Formula, Space group, System, Functional, Mean density of states in a window of roughly ±0.4 eV centred on E_F [states/eV per atom]
ScRh₄Ga₃, R-3m, -, r²SCAN, 0.315
Mg3Ge2, P43212, "Si substituting for Ge, 1 in 16", LDA, 0.300